Q: What does r²SCAN give for TiCo4Al3 [I4/mmm, No. 139] (at a pressure of 9 GPa)?
A: The density of states within about 0.2 eV of the Fermi energy is 0.461 states/eV per atom, the spin polarization near EF is 72.59 % and the maximum local spin moment is 0.479 Bohr magnetons.

Q: What does r²SCAN give for Zn2PbTe4 [I-42m]?
A: The density of states within about 0.2 eV of the Fermi energy is 0.208 states/eV per atom.

Q: What does GGA-PBEsol give for Co2PtNiSi2 [P-4m2, No. 115]?
A: The density of states within about 0.2 eV of the Fermi energy is 0.599 states/eV per atom, the polycrystalline shear modulus in the Voigt-Reuss-Hill approximation is 78.26 GPa, the Young's modulus (Voigt–Reuss–Hill average) is 208.7 GPa, the C11 is 309.1 GPa, the C12 is 177.9 GPa and the C13 is 138.2 GPa.

Q: What does OFR2 give for L12 Fe3Pt [Pm-3m, No. 221] ((111) in-plane biaxial strain of +0.5%)?
A: The density of states within about 0.2 eV of the Fermi energy is 1.044 states/eV per atom, the mean Fermi velocity ⟨vF⟩ is 3.116 10⁵ m/s, the spin polarization near EF is -64.82 %, the maximum local spin moment is 2.774 Bohr magnetons, the strain energy is -0.262 meV per atom and the mean in-plane stress (negative in compression) is 0.067 GPa.
Measurements on unstrained Fe3Pt (ordered fcc, Pm-3m) find an ordered moment of 2.7 μB (for Fe).

Task: estimate the GGA-PBEsol result for TaPt5 [P4/mmm, No. 123].
Answer: density of states within about 0.2 eV of the Fermi energy 1.213 states/eV per atom

Task: estimate the HSE06 result for Ag2CeN2 [P-3m1, No. 164] ((0001) in-plane biaxial strain of -2.4%).
Answer: density of states within about 0.2 eV of the Fermi energy 0.055 states/eV per atom

Q: What does r2SCAN+rVV10 give for orthorhombic CrB (under +4.5% shear between [001] and [100])?
A: The density of states within about 0.2 eV of the Fermi energy is 0.600 states/eV per atom, the mean Fermi velocity ⟨vF⟩ is 3.639 10⁵ m/s, the strain energy is 15.74 meV per atom and the τ is 13.70 GPa.

Task: estimate the MS-B86bl result for TaFe3 [Pm-3m, No. 221].
Answer: density of states within about 0.2 eV of the Fermi energy 0.624 states/eV per atom, mean Fermi velocity ⟨vF⟩ 3.704 10⁵ m/s, spin polarization near EF -39.23 % and maximum local spin moment 1.036 Bohr magnetons

Task: estimate the WC result for Ti2Pd2Co2ZnAl [P-4m2].
Answer: density of states within about 0.2 eV of the Fermi energy 0.503 states/eV per atom

Task: estimate the GGA-PBEsol result for Ag2CuAl5 [Cmmm, No. 65].
Answer: density of states within about 0.2 eV of the Fermi energy 0.327 states/eV per atom

Q: What does mBEEF give for SrZrSb2 [R-3m, No. 166]?
A: The density of states within about 0.2 eV of the Fermi energy is 0.205 states/eV per atom and the mean Fermi velocity ⟨vF⟩ is 5.751 10⁵ m/s.

Q: What does r2SCAN+rVV10 give for ZrSnSe2Te2 [P2/m, No. 10]?
A: The density of states within about 0.2 eV of the Fermi energy is 0.302 states/eV per atom, the polycrystalline shear modulus in the Voigt-Reuss-Hill approximation is 12.43 GPa, the Young's modulus (Voigt–Reuss–Hill average) is 32.41 GPa and the ν_VRH is 0.304.